| Crystal | Symmetry | Case | Method | Remark | Result |
|---|---|---|---|---|---|
| elemental ruthenium | P63/mmc | W impurity on the (0001) surface, unreconstructed, B-type step (close-packed, triangular microfacet) on the vicinal (01-19) surface, mean terrace width 10.5 Å, alternating A and B steps, one W per 8.1 Å of step edge, W adatom at an fcc hollow site on the terrace | PBEsol | not checked against measurements; on a coarse k-mesh | energy above its best site as an adatom on the terrace 0.46 eV |
| monoclinic hafnium(IV) oxide | - | complex formed by Sc on the Hf site and a missing O atom, charge 0, spin 1/2, on the O site with 3 Hf at a mean 2.08 Å, about C1 symmetry, nucleus: Sc with 6 O at 2.05 to 2.23 Å, part of the defect, 4.1 Å from the atom with the most spin | r2SCAN on HSE06 geometries | - | net spin on the atom (in its Voronoi cell) 0.156 electrons |
| amorphous In-Ga-Zn-O (In:Ga:Zn = 1:1:2) | - | O atom (bonded to 1 In, 1 Ga and 2 Zn at 1.79 to 2.39 Å), quenched structure 7, no defects | HSE06 on r2SCAN geometries | such values missed their lab check; a learned potential made the glass | quadrupole coupling C_Q of ¹⁷O 3.24 MHz |
| P on Si's site near the interface of SiO2 on Si0.75Ge0.25(001) strained to Si | - | 1.1 Å into the amorphous SiO2 from interface 1, at a site bonded to 4 O, Fermi level at the VBM of Si0.75Ge0.25, against black P and Si | HISS | one site in one model; not checked against measurements | formation energy (charge +1) 2.88 eV; formation energy (charge 0) 4.97 eV; formation energy (charge -1) 5.34 eV |
| As vacancy in the interfacial region between Al2O3 and the Ga-terminated GaAs(001) substrate | - | 4.7 Å deep in GaAs, measured from interface 1 (upper cation-terminated (001) face of GaAs against Al2O3), 4 Ga neighbours | HSE06 | one site in one model; a metastable level; the defect moves or rebonds away from this site; this method missed its lab check; includes rebonding | vertical level above valence band of GaAs (charge -1 to -2) 1.62 eV; relaxation energy after the vertical transition (charge -1 to -2) 0.48 eV; vertical level above valence band of GaAs (charge -2 to -1) 0.41 eV; relaxation energy after the vertical transition (charge -2 to -1) 0.73 eV; mass-weighted displacement ΔQ between the charge states (-1/-2) 11.9 amu^½ Å |
| wet-etch step in which aqueous HF2⁻ breaks the Si-O bond of the SiO2 cluster model Si(OSiH3)F2-OSiH3 | - | with 4 extra explicit water molecules and 1 M etchant, via an associative route | LC-ωPBE-D3(BJ)/SMD//B3LYP-D4 | this method missed its lab check | Gibbs energy of the reactant complex relative to the separated reactants (25 °C) 31.9 kJ/mol; Gibbs energy of the first intermediate relative to the separated reactants (adduct, 25 °C) 4.9 kJ/mol; Gibbs energy of the second transition state relative to the separated reactants (Si-F forms and H transfer, 25 °C) 30.9 kJ/mol; Gibbs energy of the second intermediate relative to the separated reactants (adduct, 25 °C) 2.4 kJ/mol; Gibbs energy of the third intermediate relative to the separated reactants (adduct, 25 °C) -2.2 kJ/mol; Gibbs energy of the fourth transition state relative to the separated reactants (Si-O breaks, 25 °C) 20.3 kJ/mol |
| single Mg adatom on Si(100)-(2×1), with one OH and one H on each dimer, and every OH on the same side of the row | - | - | HSE06+D3(BJ)//r2SCAN+rVV10 | the same calculation in r2SCAN+rVV10 missed its lab check on metal adatoms; the adatom is only metastable, as it can react with the surface | adsorption energy from the free atom (negative if bound) -0.767 eV |
| gaseous Ru(C2H4)(CO)4 | - | name: tetracarbonyl(ethylene)ruthenium | binary-encounter-Bethe (BEB) theory on G0W0 levels//ωB97X-D3(BJ) | not checked against measurements | total electron-impact ionization cross section at 10 eV 0.492 Å²; total electron-impact ionization cross section at 12 eV 1.57 Å²; total electron-impact ionization cross section at 15 eV 3.34 Å²; total electron-impact ionization cross section at 20 eV 7.72 Å²; total electron-impact ionization cross section at 30 eV 15.1 Å²; total electron-impact ionization cross section at 50 eV 21.5 Å² |
| aqueous etching of the Hf-O bond in a Hf(OH)3-OZr(OH)3 cluster modelling doped or mixed HfO2 by HF assisted by H3O⁺ | - | 1 M pre-complexed etchant, +3 explicit H2O, new metal-ligand bond forms first | r2SCAN-D4/SMD//B3LYP-D4 | this method missed its lab check; the change with temperature is unreliable; the metal has fewer neighbors than in many solids, so may react far more easily than its film; the metal may hold too few waters; ωB97M-V's barriers on metals are below measured ones; forms with a further bridge, which can be much lower, were left out | log10 of the Eyring rate per bond in s⁻¹ (80 °C, 1 mol/L of preassociated etchant) 4.8 |
| Ag(100) + 24.1 O/nm² (adsorbed on the bare surface) | - | surface unit cell of 1.33 nm² | r2SCAN+rVV10 | a rebuilt layer, which a real surface needn't reach; the slab may be too thin | mean Bader charge before the modification (surface Ag bonded to 2 O of the added atoms) 0.01 e; mean Bader charge after the modification (surface Ag bonded to 2 O of the added atoms) 0.46 e; mean length of the intact back bonds to Ag before the modification (surface Ag bonded to 2 O of the added atoms) 2.883 Å; mean length of the intact back bonds to Ag after the modification (surface Ag bonded to 2 O of the added atoms) 3.126 Å |
| 4H-carborundum | - | complex formed by B on the Si site and a C-on-Si antisite, 4H host, C1-symmetric defect of net charge 0 | HSE06 at r2SCAN's lattice | further local modes may be missing | bond length C-C (the shortest at the defect) 1.570 Å; mean distance from B to 3 C neighbours (for the defect's B) 1.641 Å |
| 2×2 In adatom structure of clean InN(0001) | - | neutral Sb atom on N's site, surface cell area 1.30 nm² | r2SCAN+rVV10 | includes a rearrangement of the surface; its electronic state is in doubt | Bader charge of the Sb atom (in the second atomic layer) -0.55 e |
| structurally rearranged amorphous Si3N4 surface bearing NH2 and NH groups | - | one impact of a neutral 25 eV He atom, normally incident, aim offset 0.1 Å from the highest Si atom, line passing H (0.7 Å above the top) at 0.60 Å and N (at the top) at 0.66 Å, slab 0 K, depth origin at the host's highest atom, increasing downward, negative above | r2SCAN molecular dynamics | one trajectory, not a mean; a learned potential made the glass | kinetic energy of the projectile (at 0.4 fs) 25.00 eV; kinetic energy of the projectile (at 2.2 fs) 24.97 eV; kinetic energy of the projectile (at 4.1 fs) 24.68 eV; kinetic energy of the projectile (at 6 fs) 22.10 eV; kinetic energy of the projectile (at 8.2 fs) 12.33 eV; kinetic energy of the projectile (at 8.8 fs) 10.85 eV |
| CH3N(CH3)CH2CH2NCH2 on Co/Si-terminated CoSi2(110) | - | - | optB88-vdW//rev-vdW-DF2 | the same calculation in rev-vdW-DF2 missed its lab check | adsorption energy (negative if bound) -2.71 eV; formation energy (against CH4(g), NH3(g) and H2(g)) 3.40 eV |
| amorphous Ga-Zn mixed oxide with a molar Ga-to-Zn ratio of 1:1 | - | Zn atom (bonded to 3 O and 1 H; to 4 O without the defect; 1.66 Å from the defect) at an O vacancy with one H 4.0 Å away (charge -1; as H on metal; the missing O was bonded to 2 Ga and 2 Zn; the metals nearest to the vacant site are Ga at 1.3 Å, Zn at 1.8 Å, Zn at 2.1 Å, Zn at 3.2 Å and Zn at 3.4 Å) | HSE06 on r2SCAN geometries | such values missed their lab check; a learned potential made the glass; metals trap two of the electrons | quadrupole coupling C_Q of ⁶⁷Zn 25.6 MHz |
| amorphous In-Ga mixed oxide with a molar In-to-Ga ratio of 1:5 | - | O atom (neighbours Ga at 1.85 Å (which has 5 O), In at 2.04 Å (6 O), In at 2.24 Å (6 O)), quenched structure 2, no defects, broadening of 1 eV, energy axis shifted so the ZnO peak matches experiment | r2SCAN with a full core hole | such values missed their lab check; a learned potential made the glass | onset of the O K-edge absorption (where the cross-section reaches 0.25 Mb) 531.78 eV; centroid of the O K-edge absorption (over 528 to 548 eV) 538.45 eV; peak energy of the O K-edge absorption (1st of 4 peaks) 534.1 eV; peak energy of the O K-edge absorption (2nd of 4 peaks) 538.1 eV; peak energy of the O K-edge absorption (3rd of 4 peaks) 539.5 eV; peak energy of the O K-edge absorption (4th of 4 peaks) 545.0 eV |
| tantalum heminitride | P-31m | interstitial Ir | RPBE on r2SCAN geometries | not checked against measurements; a lower, disordered structure isn't counted | solution energy (against bulk Ir) 6.28 eV |
| gaseous CrOF2 | - | name: difluorooxochromium | binary-encounter-Bethe (BEB) theory on G0W0 levels//ωB97X-D3(BJ) | not checked against measurements | peak total electron-impact ionization cross section 7.10 Å²; electron energy at the peak of the ionization cross section 114 eV |
| hydrogen-passivated Si0.5Ge0.5(100)-2×1 surface with a single H bonded to every dimer atom | - | etch step (*Si)Ge(OH)3 + H2O(g) + H2O(g) → *SiH + Ge(OH)4(g) + H2O(g) (H2O breaking the last Ge-Si back bond, with a second H2O as the proton's relay; once the site has reacted with 2 H2O), initial coordination shell of the reacting Ge: 3 O at 1.78, 1.79 and 1.80 Å plus 1 Si at 2.40 Å, scissile bond 2.40 Å, supercell area 1.22 nm² | RPBE//r2SCAN+rVV10 | not checked against measurements; one random arrangement of the alloy | co-adsorption energy of both molecules before reaction (negative if bound) -0.46 eV |
| isolated Ta adatom on Pt(111) under 1.5% biaxial tensile strain | - | - | transition-state theory on PBEsol | not checked against measurements | rate per path of hopping in the easiest direction (25 °C) 4.4e+06 s⁻¹; rate per path of hopping in the easiest direction (100 °C) 6.7e+07 s⁻¹; rate per path of hopping in the easiest direction (250 °C) 1.5e+09 s⁻¹; rate per path of hopping in the easiest direction (400 °C) 8.3e+09 s⁻¹ |
| the aqueous cleavage of the Ge-O bond of GeH3-OH by OH⁻ | - | 3 further explicit waters, etchant at 1 mol/L, associative path | r2SCAN-D4/SMD//B3LYP-D4 | this method missed its lab check; the change with temperature is unreliable | log10 of the Eyring rate per bond in s⁻¹ (80 °C, 1 mol/L of etchant) 6.7 |
| amorphous In-Ga-Zn oxide (In:Ga:Zn = 2:3:1) | - | Ga atom (bonded to 5 O at 1.86 to 2.33 Å), defect-free, quenched sample 4 | r2SCAN | such values missed their lab check; a learned potential made the glass | quadrupole coupling C_Q of ⁷¹Ga -9.4 MHz; field-gradient asymmetry η 0.82 |
| dizirconium silicide | I4/mcm | Zr–Si vacancy pair | PBEsol | not checked against measurements; its lowest form is 2 × Si vacancy plus Si on Zr's site | binding energy (positive if they attract) (2 × Si vacancy and Si on Zr's site) 1.76 eV |
| diamond-cubic Ge | Fd-3m | Bi on Ge's site next to C on Ge's site, at the measured lattice, charge -1, atom: Ge with 1 C at 1.98 Å and 3 Ge at 2.43 to 2.52 Å, 2.0 Å from the defect | r2SCAN | - | Bader charge of Ge (ground state) 0.41 e; change in the Bader charge of Ge (from the perfect crystal) 0.41 e |